First-principles data

film of Au(111) [Fm-3m] on GdNbO4(010) [C2/c] | r2SCAN+rVV10 with HSE06 band edges (remark: this method failed a lab check: a barrier's change between two metals on one substrate; 4f levels left out) | n-type barrier height: 1.62 eV | p-type barrier height: 3.56 eV
R32 Ni3S2(10-11) on P42/m PdS(001) | r2SCAN+rVV10 with HSE06 band edges (remark: this method failed a lab check: a barrier's change between two metals on one substrate) | n-type barrier height: -0.01 eV | p-type barrier height: 0.89 eV
SrZrxSn1−xO3 (x = 0.5)/PbSnO3 interface, (001) orientation, at the in-plane lattice constant of PbSnO3 | a dielectric-dependent hybrid + SOC | hole barrier from SrZr0.5Sn0.5O3 into PbSnO3: -1.218 eV | theoretical band gap of SrZr0.5Sn0.5O3: 6.728 eV | theoretical band gap of PbSnO3: 3.003 eV
β-Ga2O3/β-Al0.75Ga1.25O3 on β-Ga2O3(001) | a dielectric-dependent hybrid + SOC (remark: this method failed a lab check: barrier for holes) | hole barrier from β-Ga2O3 into β-Al0.75Ga1.25O3: 0.040 eV
GeS(100) [Pnma]/BaAl2O4(0001) [P6322] interface | r2SCAN+rVV10 with HSE06 band edges | hole barrier from GeS into BaAl2O4: 3.71 eV | electron barrier from BaAl2O4 into GeS: -0.23 eV
InAs/AlSb interface, (110) orientation, at the in-plane lattice constant of InAs | HSE06 + SOC | electron barrier from InAs into AlSb: 1.339 eV | hole barrier from InAs into AlSb: -0.277 eV | theoretical band gap of InAs: 0.300 eV | theoretical band gap of AlSb: 1.362 eV; vs observed: the interface of AlSb with InAs: conduction band offset = 1.35 eV (AlSb's edge is the higher, 300 K), valence band offset = 0.13 eV (AlSb's edge is the higher, (001) face)
Cu2ZnGeTe4(001) [I-4] with a TiAlN2(001) [P4/mmm] [rock salt (100)] overlayer | r2SCAN+rVV10 | minimum atom–atom distance between film and substrate: 2.03 Å | interfacial dipole: -3.37 eV
Ga- or In-site Be at the In0.25Ga0.75N-on-GaN(0001) interface, at a coverage of 2.85 × 10¹⁴ atoms cm⁻² | HSE06 hybrid DFT | energy for Ga-site substitution in the GaN interior with respect to the main interfacial site: 0.24 eV | energy at the Ga site in the second atomic layer of In0.25Ga0.75N relative to the main interface site: 0.00 eV | energy for Ga-site substitution in the In0.25Ga0.75N interior with respect to the main interfacial site: -0.10 eV
SiGe(110)/ZrNi interface | r2SCAN meta-GGA | interfacial energy γ: -0.07 J/m2
Cu(100)–1L-ZrSe2 interface | r2SCAN+rVV10 | unrelaxed work of separation W_sep: 1.092 J/m2 | vertical separation dz at the interface: 2.28 Å | WF of the contact: 4.668 eV | vacuum level shift on adding the 2D layer: 0.374 eV
Pm-3m BaZrO3(100), distorted by relaxation, on Fm-3m Pd(100) | r2SCAN+rVV10 (remark: this method missed its lab check) | optical dielectric constant of the film along the surface normal: 4.52
I-42d AgAlTe2(110) on I-42d AgGaTe2(110) | r2SCAN+rVV10 with HSE06 band edges (remark: not checked against measurements) | hole barrier from AgAlTe2 into AgGaTe2: -0.28 eV | electron barrier from AgGaTe2 into AgAlTe2: 0.62 eV
Ca2Ge(011) [Pnma] with a Cu2SnTe3(010) [Imm2] overlayer | r2SCAN+rVV10 | minimum atom–atom distance between film and substrate: 2.39 Å | interfacial dipole: 1.96 eV
Co2B(101) [I4/mcm] with a LaSn3(110) [Pm-3m] overlayer | r2SCAN+rVV10 | work of separation: 2.73 J/m2 | minimum atom–atom distance between film and substrate: 2.39 Å | work function difference (LaSn3 minus Co2B): -0.33 eV
interface between Au(001) and B2O3(01−11) (trigonal boria type) | r2SCAN+rVV10 with HSE06 band edges | n-type barrier height: 3.67 eV
GaSe(0001) [P63/mmc]/P(010) [Cmce] interface | r2SCAN+rVV10 with HSE06 band edges | hole barrier from GaSe into P: -0.84 eV | electron barrier from P into GaSe: 0.56 eV
BaCl2(001) [Pnma] with a NiGe(101) [Pnma] overlayer | r2SCAN+rVV10 | minimum atom–atom distance between film and substrate: 2.30 Å | interfacial dipole: 1.46 eV
film of VRh3(100) [Pm-3m] on Bi2GeO5(100) [Cmc21] | r2SCAN+rVV10 with HSE06 band edges (remark: this method failed a lab check: a barrier's change between two metals on one substrate) | p-type barrier height: 2.77 eV
O-terminated diamond(110)/TaNi2Ga interface | r2SCAN meta-GGA | interfacial energy γ: -1.82 J/m2
MgSiN2(010) [Pna21]/Rh2O3(100) [Pbcn] interface | r2SCAN+rVV10 with HSE06 band edges | hole barrier from MgSiN2 into Rh2O3: -0.77 eV | electron barrier from Rh2O3 into MgSiN2: 2.25 eV
GaAs/Hg0.25Zn0.0625Mg0.6875S on GaAs(110) | HSE06 + SOC | hole barrier from GaAs into Hg0.25Zn0.0625Mg0.6875S: 1.753 eV | theoretical band gap of GaAs: 1.304 eV | theoretical band gap of Hg0.25Zn0.0625Mg0.6875S: 2.878 eV
Pnma YScO3(001) on R-3m CaCN2(11-20) | r2SCAN+rVV10 | work of separation: 1.47 J/m2 | minimum atom–atom distance between film and substrate: 2.15 Å | interfacial dipole: 0.99 eV
PbZrO3/BaZrO3 interface, (001) orientation, at the in-plane lattice constant of PbZrO3 | a dielectric-dependent hybrid + SOC | hole barrier from PbZrO3 into BaZrO3: 1.019 eV | theoretical band gap of PbZrO3: 3.495 eV | theoretical band gap of BaZrO3: 5.262 eV
Al0.6Er0.4O1.5/GaN | dielectric-dependent PBE0 (remark: a learned potential made the glass; 4f levels left out) | theoretical Eg,ins: 6.543 eV